compound	space group	case	theory	valence band maximum below the vacuum level [eV]
HgZnO2	P3m1	(11-20) surface, 8.3 Å film	PBE+D3	5.9